DFT results

Formula	Symmetry	Functional	Result
CoFe$_7$	Fm-3m	r²SCAN+rVV10	density of states within about 0.2 eV of the Fermi level 0.848 states/eV per atom; spin polarisation near the Fermi level -72.25 %; largest spin moment on one atom 2.900 μB
In$_3$Ga$_5$As$_7$Sb	Pm	PBEsol+D3(BJ)	computed band gap 0.0 eV